Relaxed structures from a DFT study of AlH(CH3) adsorbed on Al/Co-terminated CoAl(110) precovered with 3.3 CH2CHCH2 per nm²

They can include metastable forms and reference structures, such as a clean host or a free molecule. Learned potentials proposed many of the starting structures, and made any amorphous part.

A slab (Al33C10Co32H19), relaxed in rev-vdW-DF2 with the first 32 atoms held:
94
Lattice="9.8332 0 0 -3.2777 9.2708 0 0 0 22.5" pbc="T T F"
Al 0 0 6
Co 2.458 0 6
Al 4.917 0 6
Co 7.375 0 6
Co -0.819 2.318 6
Al 1.639 2.318 6
Co 4.097 2.318 6
Al 6.555 2.318 6
Al -1.639 4.635 6
Co 0.819 4.635 6
Al 3.278 4.635 6
Co 5.736 4.635 6
Co -2.458 6.953 6
Al 0 6.953 6
Co 2.458 6.953 6
Al 4.917 6.953 6
Co 0.819 1.159 8.007
Al 3.278 1.159 8.007
Co 5.736 1.159 8.007
Al 8.194 1.159 8.007
Al 0 3.477 8.007
Co 2.458 3.477 8.007
Al 4.917 3.477 8.007
Co 7.375 3.477 8.007
Co -0.819 5.794 8.007
Al 1.639 5.794 8.007
Co 4.097 5.794 8.007
Al 6.555 5.794 8.007
Al -1.639 8.112 8.007
Co 0.819 8.112 8.007
Al 3.278 8.112 8.007
Co 5.736 8.112 8.007
Co 7.376 0.006 10.008
Co -0.813 2.314 9.985
Al 1.649 2.314 10.024
Co 4.109 2.316 10.022
Al 6.559 2.316 10.001
Al -1.624 4.641 10.026
Co 0.832 4.626 10.027
Al 3.286 4.63 10.05
Co 5.735 4.647 10.007
Al -0.001 6.944 10.029
Co 7.371 6.942 10.011
Co 2.449 6.953 9.99
Al 4.92 6.954 10.031
Co -0.82 9.268 9.976
Al 1.637 9.263 10.014
Al 6.555 9.261 10.032
Al 3.338 1.103 11.992
Al 8.279 1.117 12.019
Co 0.881 1.168 12.019
Co 7.365 3.418 11.963
Al -0.045 3.474 12.012
Al 4.888 3.523 12.018
Al 1.707 5.749 11.994
Al 6.629 5.729 12.044
Al -1.655 8.142 11.966
Al 3.246 8.134 11.972
Co 5.782 1.149 12.053
Co 2.433 3.379 12.129
Co -0.767 5.817 12.132
Co 4.115 5.865 12.067
Co 5.76 8.05 12.112
Co 0.805 8.075 12.051
H 5.479 1.006 13.559
Al 6.653 2.425 13.897
C 0.821 1.675 13.985
C 1.548 2.967 14.01
C 2.981 2.953 14.048
C 3.96 6.362 14.012
C 0.317 6.52 13.974
C 5.328 6.873 13.974
C 0.543 7.962 14.047
C -0.983 5.929 14.142
C 5.627 8.273 14.111
H 3.437 1.982 14.305
H 1.182 5.896 14.261
H 6.1 6.16 14.307
H -0.178 1.74 14.443
H 3.246 7.124 14.372
H 1.386 0.877 14.497
H 1.033 3.824 14.469
H 1.475 8.263 14.541
H -0.306 8.512 14.486
H 6.597 8.533 14.544
H 4.817 8.896 14.518
H 3.491 3.768 14.567
H -1.034 4.929 14.582
H 3.829 5.446 14.6
H -1.744 6.603 14.558
C 6.648 2.478 15.865
H 5.623 2.616 16.249
H 7.031 1.536 16.291
H 7.267 3.3 16.259

A slab (Al33C10Co32H19), relaxed in rev-vdW-DF2 with the first 32 atoms held:
94
Lattice="9.8332 0 0 -3.2777 9.2708 0 0 0 22.5" pbc="T T F"
Al 0 0 6
Co 2.458 0 6
Al 4.917 0 6
Co 7.375 0 6
Co -0.819 2.318 6
Al 1.639 2.318 6
Co 4.097 2.318 6
Al 6.555 2.318 6
Al -1.639 4.635 6
Co 0.819 4.635 6
Al 3.278 4.635 6
Co 5.736 4.635 6
Co -2.458 6.953 6
Al 0 6.953 6
Co 2.458 6.953 6
Al 4.917 6.953 6
Co 0.819 1.159 8.007
Al 3.278 1.159 8.007
Co 5.736 1.159 8.007
Al 8.194 1.159 8.007
Al 0 3.477 8.007
Co 2.458 3.477 8.007
Al 4.917 3.477 8.007
Co 7.375 3.477 8.007
Co -0.819 5.794 8.007
Al 1.639 5.794 8.007
Co 4.097 5.794 8.007
Al 6.555 5.794 8.007
Al -1.639 8.112 8.007
Co 0.819 8.112 8.007
Al 3.278 8.112 8.007
Co 5.736 8.112 8.007
Co 2.462 0 9.999
Co 7.375 0.006 10.016
Co -0.811 2.31 9.983
Al 1.644 2.318 10.031
Co 4.1 2.309 10.02
Al 6.558 2.315 9.995
Al -1.626 4.643 10.015
Co 0.824 4.636 10.012
Al 3.282 4.622 10.04
Co 5.742 4.643 9.986
Co 2.452 6.944 9.998
Al 0.004 6.951 10.037
Al 4.921 6.956 10.028
Co 7.366 6.953 10.01
Al 1.635 9.256 10.026
Al 6.552 9.264 10.041
Co 7.362 3.428 11.948
Al 3.346 1.117 12.018
Al 8.275 1.126 12.024
Co 0.877 1.162 12.045
Al -0.061 3.471 11.996
Al 4.901 3.53 11.991
Al 1.714 5.738 12.011
Al 6.63 5.735 12.034
Co 4.129 5.833 12.034
Al -1.672 8.129 11.972
Al 3.245 8.13 11.977
Co 5.761 1.178 12.05
Co 2.428 3.414 12.129
Co -0.78 5.805 12.085
Co 5.698 8.033 12.132
Co 0.809 8.063 12.115
H 5.665 0.943 13.573
Al 6.65 2.479 13.893
C 0.998 1.385 14.039
C 2.209 2.205 13.98
C 4.45 5.999 14.022
C 0.49 6.723 13.967
C 5.49 7.044 14.016
C 2.166 3.63 14.128
C -0.76 5.985 14.083
C 0.57 8.153 14.123
C 5.131 8.428 14.064
H 1.402 6.167 14.242
H 3.148 1.71 14.283
H 4.078 8.632 14.317
H 6.467 6.76 14.428
H 1.148 0.41 14.522
H 0.146 1.905 14.508
H 1.212 4.021 14.509
H 4.801 5.062 14.481
H 3.529 6.324 14.537
H -0.334 8.624 14.536
H 3.028 4.116 14.584
H -0.688 5 14.557
H -1.561 6.571 14.556
H 1.48 8.547 14.582
H 5.807 9.118 14.571
C 6.629 2.539 15.86
H 5.596 2.608 16.24
H 7.072 1.625 16.289
H 7.189 3.401 16.253

A slab (Al33C10Co32H19), relaxed in rev-vdW-DF2 with the first 32 atoms held:
94
Lattice="9.8332 0 0 -3.2777 9.2708 0 0 0 22.5" pbc="T T F"
Al 0 0 6
Co 2.458 0 6
Al 4.917 0 6
Co 7.375 0 6
Co -0.819 2.318 6
Al 1.639 2.318 6
Co 4.097 2.318 6
Al 6.555 2.318 6
Al -1.639 4.635 6
Co 0.819 4.635 6
Al 3.278 4.635 6
Co 5.736 4.635 6
Co -2.458 6.953 6
Al 0 6.953 6
Co 2.458 6.953 6
Al 4.917 6.953 6
Co 0.819 1.159 8.007
Al 3.278 1.159 8.007
Co 5.736 1.159 8.007
Al 8.194 1.159 8.007
Al 0 3.477 8.007
Co 2.458 3.477 8.007
Al 4.917 3.477 8.007
Co 7.375 3.477 8.007
Co -0.819 5.794 8.007
Al 1.639 5.794 8.007
Co 4.097 5.794 8.007
Al 6.555 5.794 8.007
Al -1.639 8.112 8.007
Co 0.819 8.112 8.007
Al 3.278 8.112 8.007
Co 5.736 8.112 8.007
Co 7.376 0.005 10.008
Co -0.813 2.314 9.985
Al 1.648 2.314 10.024
Co 4.109 2.316 10.022
Al 6.559 2.316 10.002
Al -1.624 4.641 10.026
Co 0.831 4.626 10.027
Al 3.286 4.63 10.049
Co 5.734 4.647 10.006
Al 0 6.944 10.029
Co 7.371 6.942 10.011
Co 2.449 6.953 9.99
Al 4.92 6.953 10.031
Co -0.82 9.268 9.976
Al 1.637 9.263 10.014
Al 6.555 9.261 10.032
Al 3.338 1.102 11.993
Al 8.279 1.116 12.019
Co 0.881 1.168 12.019
Co 7.365 3.418 11.962
Al -0.045 3.473 12.012
Al 4.888 3.523 12.018
Al 1.707 5.749 11.994
Al 6.63 5.729 12.044
Al -1.655 8.142 11.965
Al 3.247 8.133 11.973
Co 5.782 1.149 12.053
Co 2.433 3.379 12.129
Co -0.767 5.817 12.13
Co 4.116 5.864 12.066
Co 5.761 8.049 12.112
Co 0.806 8.075 12.053
H 5.473 1.012 13.558
Al 6.655 2.425 13.897
C 0.82 1.676 13.984
C 1.547 2.969 14.01
C 2.98 2.954 14.048
C 3.962 6.363 14.012
C 0.321 6.527 13.974
C 5.33 6.874 13.974
C 0.545 7.968 14.05
C -0.979 5.932 14.139
C 5.63 8.273 14.112
H 3.436 1.984 14.306
H 1.187 5.904 14.26
H 6.102 6.16 14.306
H -0.178 1.74 14.443
H 3.247 7.124 14.373
H 1.387 0.879 14.497
H 1.033 3.826 14.469
H 1.476 8.271 14.542
H -0.305 8.517 14.487
H 6.599 8.533 14.544
H 4.82 8.897 14.518
H 3.49 3.77 14.566
H -1.027 4.933 14.581
H 3.832 5.446 14.6
H -1.741 6.604 14.556
C 6.648 2.476 15.865
H 5.634 2.69 16.243
H 6.957 1.509 16.293
H 7.323 3.25 16.262

A slab (Al33C10Co32H19), relaxed in rev-vdW-DF2 with the first 32 atoms held:
94
Lattice="9.8332 0 0 -3.2777 9.2708 0 0 0 22.5" pbc="T T F"
Al 0 0 6
Co 2.458 0 6
Al 4.917 0 6
Co 7.375 0 6
Co -0.819 2.318 6
Al 1.639 2.318 6
Co 4.097 2.318 6
Al 6.555 2.318 6
Al -1.639 4.635 6
Co 0.819 4.635 6
Al 3.278 4.635 6
Co 5.736 4.635 6
Co -2.458 6.953 6
Al 0 6.953 6
Co 2.458 6.953 6
Al 4.917 6.953 6
Co 0.819 1.159 8.007
Al 3.278 1.159 8.007
Co 5.736 1.159 8.007
Al 8.194 1.159 8.007
Al 0 3.477 8.007
Co 2.458 3.477 8.007
Al 4.917 3.477 8.007
Co 7.375 3.477 8.007
Co -0.819 5.794 8.007
Al 1.639 5.794 8.007
Co 4.097 5.794 8.007
Al 6.555 5.794 8.007
Al -1.639 8.112 8.007
Co 0.819 8.112 8.007
Al 3.278 8.112 8.007
Co 5.736 8.112 8.007
Al 0.007 0.004 10.043
Co 2.455 0.004 9.998
Co 7.376 0.007 10.007
Co -0.813 2.309 9.994
Al 1.64 2.311 10.026
Co 4.105 2.308 10.007
Al 6.552 2.308 9.998
Al -1.624 4.642 10.019
Co 0.829 4.638 10.002
Al 3.292 4.64 10.041
Co 5.737 4.648 10.001
Al -0.004 6.941 10.031
Co 2.453 6.95 10.008
Al 4.915 6.949 10.034
Co 7.373 6.945 10.005
Al 1.637 9.261 10.021
Co 7.352 3.411 11.942
Al 3.334 1.1 12.007
Al 8.278 1.124 12.031
Co 2.451 3.436 12.032
Al -0.044 3.486 11.983
Al 4.89 3.509 11.991
Al 1.704 5.735 12.018
Al 6.621 5.717 12.035
Co 0.794 8.05 12.044
Al -1.668 8.129 11.971
Al 3.256 8.148 11.985
Co 0.895 1.207 12.127
Co 5.754 1.154 12.077
Co -0.774 5.799 12.142
Co 4.136 5.86 12.135
Co 5.746 8.059 12.051
H 5.502 0.947 13.586
Al 6.632 2.431 13.891
C 1.866 1.748 13.984
C 2.424 3.108 14.018
C 0.22 6.4 13.993
C 5.121 6.444 14.006
C 0.462 7.846 14.028
C 5.568 7.839 14.044
C 0.455 1.528 14.089
C 3.737 6.098 14.119
C -1.085 5.833 14.156
H 5.847 5.684 14.336
H 1.069 5.763 14.292
H 2.53 0.951 14.351
H -0.135 2.408 14.392
H 3.424 3.144 14.477
H 1.763 3.822 14.538
H 3.083 6.915 14.457
H 6.545 7.97 14.529
H 1.382 8.149 14.546
H -0.393 8.385 14.47
H 4.833 8.514 14.515
H 0.111 0.621 14.586
H -1.157 4.825 14.568
H 3.492 5.147 14.59
H -1.854 6.507 14.554
C 6.646 2.504 15.858
H 7.227 3.356 16.245
H 7.08 1.582 16.28
H 5.62 2.59 16.252
